First-principles data

Task: estimate the the mean of r2SCAN and BEEF-vdW result for oxygen adsorbed on +9%-strained Cu(111) with a subsurface Ag layer.
Answer: E$_{ad}$ of O at 1/4 ML coverage -2.12 eV, E$_{ads}$(O) from 1/4 to 1/2 ML -1.13 eV and energy of interchanging the first and second layers of the O-covered surface 0.65 eV per atom